First-principles data

We ran LDA on the (010) surface plane of Mg3Cu5 [Amm2] (6.0 Å thick layer) and found that its workfunction is 4.23 eV.